Simulation summary

A Zn atom (neighbours O at 1.88, 1.93 and 1.98 Å; H at 1.59 Å; nearest metal Ga at 2.97 Å; 1.59 Å from the defect) at interstitial H (charge 0; as H on metal; nearest metals Zn at 1.6 Å, Zn at 1.7 Å, Zn at 2.6 Å, Zn at 2.7 Å and Ga at 3.3 Å) in amorphous gallium zinc oxide with an atomic Ga:Zn ratio of 1:5 was studied in LAK on r2SCAN geometries (remark: a learned potential made the glass; the structure isn't a minimum in HSE06; the isotropic part lacks core polarization; this form is never the stable one in HSE06), where its A_iso(⁶⁷Zn) equals 12.1 MHz, its smallest-magnitude ⁶⁷Zn A-tensor principal component equals 0.8 MHz, its principal ⁶⁷Zn HFCC (middle in magnitude) equals 5.9 MHz and its largest-magnitude principal component of the zinc-67 hyperfine interaction equals 29.4 MHz.
Within r²SCAN, a Zn atom (neighbours O at 1.94, 1.94, 2.12, 2.16 and 2.49 Å; nearest metal Zn at 2.89 Å; 4.74 Å from the defect) at an O vacancy (charge +1; the missing O was bonded to 1 In, 1 Ga and 2 Zn; nearest metals Ga at 1.9 Å, Zn at 2.2 Å, Zn at 2.3 Å, In at 2.5 Å and Zn at 3.3 Å) in amorphous InGaZnO4 (remark: not checked against measurements; a learned potential made the glass; it may ionize in a larger cell; the isotropic part lacks core polarization; this form is never the stable one in HSE06) is found to have an A_iso(⁶⁷Zn) of 26.4 MHz, a smallest-magnitude ⁶⁷Zn A-tensor principal component of 25.5 MHz, a principal ⁶⁷Zn HFCC (middle in magnitude) of 26.0 MHz and a largest-magnitude principal component of the zinc-67 hyperfine interaction of 27.6 MHz.